According to r2SCAN+SOC, Zn substituting for Cu in PtPd6Cu [P4/mmm] (1 in 4) (remark: doubtful: it includes the strain energy of another functional's geometry) has an energy of substitution of -1.23 eV.
At the BEEF-vdW level, Hg_In in RhCu2In [P4/mmm] (1-in-8 replacement) (remark: doubtful: it includes the strain energy of another functional's geometry) shows an energy of substitution of 1.03 eV.